Calculated properties

1. KNaAu2H6 in I-4m2: r²SCAN with independent particles and HSE06's gap theoretical maximum solar cell efficiency for a film 50 nm thick 22.8 %
2. orthorhombic KCsAsP2 in Fmmm: an independent-particle absorption spectrum (r²SCAN+rVV10, shifted to HSE06's gap) theoretical maximum solar cell efficiency for a film 50 nm thick 14.0 %, birefringence at a wavelength of 589 nm 2.031, refractive index n (λ = 589 nm) 2.76, theoretical absorption onset relative to the band gap 0.30 eV
3. orthorhombic NbK2P2 in Ibam: an independent-particle absorption spectrum (r²SCAN+rVV10, shifted to HSE06's gap) theoretical maximum solar cell efficiency for a film 50 nm thick 16.0 %, birefringence at a wavelength of 589 nm 0.891, refractive index n (λ = 589 nm) 2.39, theoretical absorption onset relative to the band gap 0.00 eV
4. orthorhombic Cu2GeS3 in Cmc21: r²SCAN with independent particles and HSE06's gap theoretical maximum solar cell efficiency for a film 50 nm thick 18.9 %
5. K2Na2BaP2 in R-3m: an independent-particle absorption spectrum (r²SCAN+rVV10, shifted to HSE06's gap) theoretical maximum solar cell efficiency for a film 50 nm thick 16.5 %, birefringence at a wavelength of 589 nm 0.117, refractive index n (λ = 589 nm) 3.33, theoretical absorption onset relative to the band gap 0.13 eV
6. hexagonal RhSeBr in P63mc: r²SCAN with independent particles and HSE06's gap theoretical maximum solar cell efficiency for a film 50 nm thick 12.5 %